Simulation summary

[r2SCAN on r2SCAN+rVV10 geometries] Ru(0001)-(1×1)-H with H in all fcc hollows, surface Ru atom (bonded to 2 H and 9 Ru, and to O of the adsorbate; level with the adsorbate-free surface's top heavy atom; one of 3 alike) beside reacted HCHO (turned into CH3O (with H from the slab, on Ru)), 0.99 nm⁻² coverage (remark: other products may be lower): ground-state Bader charge of Ru = 0.29 e, QTAIM charge of Ru in the presence of the core hole, including the hole's charge = -0.03 e
[r2SCAN on r2SCAN+rVV10 geometries] HfO2(-111) (monoclinic, hydroxylated, 2.3 terminal OH nm⁻² + 2.3 bridging OH nm⁻²), Ru atom (bonded to 7 C) of intact adsorbed tricarbonyl(2,3-dimethylbutadiene)ruthenium, 0.76 nm⁻² coverage: ground-state Bader charge of Ru = 0.75 e, QTAIM charge of Ru in the presence of the core hole, including the hole's charge = 0.37 e, core-hole-induced increase in the adsorbate's Bader electron count (overestimates CT) = 0.08
[r2SCAN] tungsten carbide WC in P-6m2, hexagonal, Ru diffusion by exchange with a vacancy, replacing carbon, with a carbon-site vacancy as its partner: ruthenium Bader net charge in the minimum-energy state = -0.47 e, magnetic moment of Ru in the lowest-energy state = 0.0 μ_B, relaxation volume in the lowest-energy state = 11.3 Å³, closest Ru-W contact in the lowest-energy structure = 2.36 Å, closest Ru-C contact in the lowest-energy structure = 2.39 Å
[r2SCAN on r2SCAN+rVV10 geometries] bare (110) face of RuAl, surface Ru atom (bonded to 6 Al and 4 Ru, and to N of the adsorbate; 0.2 Å above the adsorbate-free surface's top heavy atom; one of 2 alike) beside intact adsorbed SiH(NMe2)3, 1.00 nm⁻² coverage (remark: at best metastable, as a reacted form is lower): ground-state Bader charge of Ru = -1.52 e, QTAIM charge of Ru in the presence of the core hole, including the hole's charge = -1.38 e
[r2SCAN] tungsten silicide WSi2 in I4/mmm, tetragonal, Ru diffusion by exchange with a vacancy, replacing tungsten, with a tungsten-site vacancy as its partner: ruthenium Bader net charge in the minimum-energy state = -0.65 e, magnetic moment of Ru in the lowest-energy state = 0.0 μ_B, relaxation volume in the lowest-energy state = -4.8 Å³, closest Ru-Si contact in the lowest-energy structure = 2.59 Å, closest Ru-W contact in the lowest-energy structure = 3.16 Å
[r2SCAN] an extra Ru atom in organosilicate glass (SiCOH) with two methyl groups to three Si, charge 0, mean over cells' lowest sites (remark: the glass is a bond-switching model): Bader partial charge of ruthenium = 0.23 e, total magnetization = 0 μ_B
[r2SCAN on r2SCAN+rVV10 geometries] 2×1-reconstructed Si(100) slab with both atoms of every dimer singly H-terminated, Ru atom (in C5H5Ru; bonded to 5 C, and to 3 Si of the surface) of the adsorbed product of the step Si-H* + RuCp2 → Si-Ru(C5H5)* + CpH, 0.85 nm⁻² coverage (remark: the product may have lower forms; less sure, as electrons probably drifted into a level that the hole pulls down): QTAIM charge of Ru in the presence of the core hole, including the hole's charge = -0.43 e, core-hole-induced increase in the adsorbate's Bader electron count (overestimates CT) = 0.87
[r2SCAN] zirconium nitride ZrN in Fm-3m, cubic, substitutional Ru on the Zr site (RuZr): partial charge on ruthenium from Bader analysis = 0.13 e, magnetic moment on the Ru atom = 0.0 μ_B, relaxation volume ΔV_rel = 2.1 Å³, closest Ru-N contact = 2.08 Å, closest Ru-Zr contact = 2.62 Å
[r2SCAN] Ag in Fm-3m, Ru on Ag's site at the top of the slip by 1/6[11-2] on (111): Bader charge of Ru at the site nearest the fault plane = 0.04 e, nearest-neighbour distance of Ru at the site closest to the fault plane = 2.813 Å, Bader charge on Ru in the bulk-like region far from the fault = 0.04 e, nearest-neighbor distance of Ru far from the fault = 2.878 Å, relaxation volume at a bulk-like site far from the fault plane = -2.8 Å³
[r2SCAN] Ru interstitial in a-Ga2O3, charge state +3, averaged over cells (remark: a learned potential made the glass; a saddle is unconfirmed): Bader charge of ruthenium (Ru) at the saddle point of the diffusion hop = 1.36 e, net spin moment at the migration saddle point = 1 μ_B, closest-atom distance from Ru in the transition-state configuration for migration = 1.91 Å, network deformation energy of the glass in the activated state of the diffusion hop = 7.11 eV
[r2SCAN] Cu in Fm-3m, cubic, Ru substituting for Cu at an extrinsic stacking fault (ESF) on (111): Bader charge of Ru at the site nearest the fault plane = -0.24 e, nearest-neighbour distance of Ru at the site closest to the fault plane = 2.552 Å, Bader charge on Ru in the bulk-like region far from the fault = -0.24 e, nearest-neighbor distance of Ru far from the fault = 2.555 Å, relaxation volume at a bulk-like site far from the fault plane = 3.0 Å³
[r2SCAN] niobium nitride NbN in P-6m2, hexagonal, substitutional Ru on the N site (RuN): partial charge on ruthenium from Bader analysis = -0.95 e, magnetic moment on the Ru atom = 0.0 μ_B, relaxation volume ΔV_rel = 15.6 Å³, closest Ru-Nb contact = 2.30 Å, closest Ru-N contact = 2.63 Å
[r2SCAN] Ru interstitial in a-Al2SiO5, charge state +1, averaged over cells (remark: a learned potential made the glass): Bader charge of ruthenium (Ru) at the saddle point of the diffusion hop = 0.65 e, net spin moment at the migration saddle point = 3 μ_B, closest-atom distance from Ru in the transition-state configuration for migration = 2.05 Å, network deformation energy of the glass in the activated state of the diffusion hop = 1.38 eV
[r2SCAN] added ruthenium atom in amorphous silicon oxycarbide with 9% C and no H, charge state 0, averaged over cells (remark: the glass is a bond-switching model): Ru Bader charge, initial configuration of migration = -0.15 e, total magnetization at the starting point of the migration path = 0 μ_B, nearest-neighbor distance of Ru in the initial state of migration = 2.05 Å, glass strain energy at the initial minimum of the migration path = 4.78 eV
[r2SCAN] niobium nitride Nb2N in P-31m, trigonal, Ru diffusing interstitially: Bader charge on Ru at the saddle point = -1.07 e, Ru magnetic moment at the saddle point = 0.0 μ_B, transition-state relaxation volume = 16.3 Å³, closest Ru-Nb contact in the saddle-point configuration = 2.19 Å, closest Ru-N contact in the saddle-point configuration = 2.78 Å
[r2SCAN] Mo in Im-3m, Ru migration by the vacancy mechanism, on Mo's site, paired with a vacancy of Mo: Bader charge on Ru at the saddle point = -0.89 e, Ru magnetic moment at the saddle point = 0.0 μ_B, transition-state relaxation volume = -8.1 Å³, closest Ru-Mo contact in the saddle-point configuration = 2.65 Å
[r2SCAN] alpha-Al2O3 in R-3c, rhombohedral, Ru in an interstitial position (Ru(i)), charge +2, atom: Ru with 6 O at 2.05 Å and 2 Al at 2.27 Å, part of the defect: ground-state Bader charge of Ru = 0.76 e
[r2SCAN+rVV10] one Ru atom on free-standing monolayer 1H-WSe2 with a vacancy of one W and three of its Se neighbours (cut from the upper face), where it lands from below: Bader partial charge of ruthenium = 0.01 e, site-projected moment of Ru (Hirshfeld scheme) = 0.40 μ_B, total magnetization = 2 μ_B, shortest Ru–Se distance d_min = 2.41 Å, shortest Ru–W distance d_min = 2.84 Å
[r2SCAN] Rh in Fm-3m, cubic, ruthenium on a rhodium site at a coherent twin boundary (CTB) on (111): Bader charge of Ru at the site nearest the fault plane = 0.23 e, nearest-neighbour distance of Ru at the site closest to the fault plane = 2.671 Å, Bader charge on Ru in the bulk-like region far from the fault = 0.24 e, nearest-neighbor distance of Ru far from the fault = 2.674 Å, relaxation volume at a bulk-like site far from the fault plane = -0.3 Å³
[r2SCAN] Ti2AlN in P63/mmc, Ru migration by the vacancy mechanism, on Al's site, paired with a vacancy of Al: ruthenium Bader net charge in the minimum-energy state = -2.33 e, magnetic moment of Ru in the lowest-energy state = 0.02 μ_B, relaxation volume in the lowest-energy state = -3.1 Å³, closest Ru-Ti contact in the lowest-energy structure = 2.75 Å, closest Ru-Al contact in the lowest-energy structure = 2.83 Å
[r2SCAN on r2SCAN+rVV10 geometries] bare (110) face of RuO2, surface Ru atom (bonded to 6 O; 1.1 Å below the surface's top heavy atom; one of 6 alike): ground-state Bader charge of Ru = 1.76 e, QTAIM charge of Ru in the presence of the core hole, including the hole's charge = 1.29 e